DFT results

| compound | symmetry | system | method | result |
|---|---|---|---|---|
| Ga2S3 | Cmc21 | (110) surface | r2SCAN | VBM depth below vacuum 6.50 eV |
| SrHgTe₂ | I4/mcm | - | HSE06 | calculated smallest valence-to-conduction band separation at the same k-point 1.43 eV |
| Tm₆Ni₃Zn₂ | I4/mmm | - | r2SCAN | bulk modulus K 77 GPa |
| W₄SiB₄ | Immm | - | r2SCAN | cell volume per atom 10.5 Å³/atom |
| CaHfTeO₆ | Pna2₁ | - | r2SCAN | heat of formation -2.59 eV per atom |
| ZrOSe | P4/nmm | - | r2SCAN+rVV10 | elastic shear modulus 84 GPa; modulus of elasticity 213 GPa |
| AgCu₄I₅ | I4̄ | - | HSE06 | calculated smallest valence-to-conduction band separation at the same k-point 2.54 eV |
| Na2Ti6O11 | C2/m | - | r2SCAN | heat of formation -3.00 eV per atom |
| WOs₂Ir | Cmcm | - | r2SCAN | heat of formation -0.22 eV per atom |
| GaAl₂BO₆ | Pnma | point defect Auᵢ | the study of a defect (r2SCAN, against HSE06's band edges) | energy of formation of the defect with the Fermi energy at the gap centre, in the growth limit that favours it 8.11 eV; formation energy of interstitial Au at mid-gap, referenced to elemental Au 8.11 eV |
| Li₂Mg₂Hg₃Al₂S₉ | P1 | - | r2SCAN+rVV10 | cell volume per atom 22.0 Å³/atom |
| Sc₂Th₃N₆ | C2/m | - | r2SCAN | cell volume per atom 16.4 Å³/atom |